Simulation summary

NiCo3Cr (space group Cm) | mBEEF | magnetization M 1.56 μB per atom